Simulation summary

## Hf2GaC [R3m]
DFT-r2SCAN results
density of states within about 0.4 eV of the Fermi level: 0.290 states/eV per atom

## Co₇Ge₆Hf₄ [Im3̄m, #229], Ni substituting for Co (6-fold site), 7.14% Ni substitution
DFT-HSE06 results
density of states within about 0.4 eV of the Fermi level: 0.364 states/eV per atom

## La₂PtSe [R3̄m, #166], Cl substituting for Se, 1/7 substitution
DFT (LDA) results
density of states within about 0.4 eV of the Fermi level: 0.735 states/eV per atom

## Cu₂Ti [Cmcm, #63]
DFT-HSE06 results
density of states within about 0.4 eV of the Fermi level: 0.291 states/eV per atom

## Pd2AuSnSb [P3m1], Pb substituting for Sn, 1 in 6
mBEEF results
density of states within about 0.4 eV of the Fermi level: 0.381 states/eV per atom

## Au₂In₃Sb₅ [C2/m, #12]
DFT-r2SCAN results
density of states within about 0.4 eV of the Fermi level: 0.502 states/eV per atom

## Cu₂MgZn₄ [I4/mmm, #139], neutral Zn vacancy, supercell of 28 atoms
DFT-PBEsol results
density of states within about 0.4 eV of the Fermi level: 0.293 states/eV per atom

## ScCo3B2 [P6/mmm]
DFT-r2SCAN results
density of states within about 0.4 eV of the Fermi level: 0.547 states/eV per atom

## AgCsF₃ [Cmmm, #65], neutral F vacancy (site 1 of 2), supercell of 30 atoms
DFT-HSE06 results
density of states within about 0.4 eV of the Fermi level: 0.225 states/eV per atom

## PuB12 [Fm-3m]
DFT-r2SCAN results
density of states within about 0.4 eV of the Fermi level: 0.149 states/eV per atom
spin polarisation near the Fermi level: 13.43 %
largest spin moment on one atom: 4.468 μB

## Ru2Cl5I [Amm2], neutral Xe interstitial, 32-atom cell
optB86b-vdW results
density of states within about 0.4 eV of the Fermi level: 0.626 states/eV per atom

## Sc₈Ta [I4/mmm, #139], neutral Sc self-interstitial, supercell of 27 atoms
rev-vdW-DF2 results
density of states within about 0.4 eV of the Fermi level: 1.457 states/eV per atom

## Al₄CuNi₃ [Pmmm, #47], neutral Ni-on-Cu antisite, supercell of 32 atoms
rev-vdW-DF2 results
density of states within about 0.4 eV of the Fermi level: 0.353 states/eV per atom

## AuHf₃Sb₂Zr₃ [P31m, #157], Bi substituting for Sb, 1/6 substitution
DFT (LDA) results
density of states within about 0.4 eV of the Fermi level: 0.681 states/eV per atom

## MgPt₆Sn [P4/mmm, #123], neutral Pt vacancy (next to 2 Mg, 8 Pt and 2 Sn), supercell of 32 atoms
DFT-r2SCAN results
density of states within about 0.4 eV of the Fermi level: 0.587 states/eV per atom

## AgCu₂MnSe₄ [I4̄2m, #121]
SOGGA11 results
density of states within about 0.4 eV of the Fermi level: 0.690 states/eV per atom
spin polarisation near the Fermi level: 28.11 %
largest spin moment on one atom: 3.134 μB